First-principles data

formula; space group; system; method; result
Li4RhH4; I4/m; -; r2SCAN; "Drude plasma energy 4.0 eV; RMS Fermi speed 0.66 ×10⁶ m/s; sum of the spin-up and spin-down DOS at the Fermi energy 0.13 per eV per atom; Eliashberg coupling constant λ 0.32; electron–phonon transport coupling constant λtr 0.34; phonon energy ħω where cumulative λtr(ω) reaches λtr/2 43 meV"
tetragonal Al2MoO6; P42/mnm; free carriers (electrons); HSE06 with spin–orbit coupling; "S (300 K, doping 1e+18 cm⁻³) -518 uV/K; S (300 K, doping 1e+19 cm⁻³) -321 uV/K; S (300 K, doping 1e+20 cm⁻³) -140 uV/K; S (300 K, doping 1e+21 cm⁻³) -41 uV/K"
rhombohedral Ag3TaSe3S; R3m; -; r²SCAN+rVV10; "average on-site IFC (Ag) 70 N/m; average on-site IFC (Ta) 333 N/m; average on-site IFC (Se) 139 N/m; average on-site IFC (S) 157 N/m"
hexagonal Tb3Mn2C6; P63/m; -; r2SCAN; "root-mean-square displacement of Tb along one axis at 298 K 0.069 Å; root-mean-square displacement of Mn along one axis at 298 K 0.066 Å; root-mean-square displacement of C along one axis at 298 K 0.077 Å"
monoclinic Cu2HgSnTe3S; Cm; -; r²SCAN+rVV10; "axial strain εa (%) at a volume strain of 1% 0.36; percentage b-axis strain at 1% volumetric strain 0.33; percentage change in lattice constant c for a volume change of 1% 0.32"
monoclinic Sr6TeSe5; C2/m; -; r²SCAN+rVV10; "√⟨u_a²⟩ of Sr at 298 K 0.100 Å; Sr rms displacement from equilibrium along b, ⟨u_b²⟩^(1/2), at 298 K 0.100 Å; u_rms of Sr along c at 298 K 0.100 Å; √⟨u_a²⟩ of Te at 298 K 0.096 Å; Te rms displacement from equilibrium along b, ⟨u_b²⟩^(1/2), at 298 K 0.096 Å; u_rms of Te along c at 298 K 0.096 Å"
orthorhombic Li2PtH2; Immm; hole carriers; HSE06 with spin–orbit coupling; "S (600 K, doping 1e+18 cm⁻³) 11 uV/K; S (600 K, doping 1e+19 cm⁻³) 11 uV/K; S (600 K, doping 1e+20 cm⁻³) 11 uV/K; S (600 K, doping 1e+21 cm⁻³) 6 uV/K"
ZnAl4As4Se; R3m; -; r²SCAN with spin–orbit coupling; "ratio of a-axis electrical conductivity to relaxation time at 900 K without doping 0.00018 ×10¹⁸ per Ω m s; intrinsic c-axis conductivity normalised by the relaxation time τ at 900 K 6.3e-05 ×10¹⁸ per Ω m s"